When H₂O(ads) on clean Ru(101̄0) (coverage 1.09 per nm², intact) is calculated with vdW-DF2, the shortest O_ads–Ru_surf bond distance is 2.38 angstrom.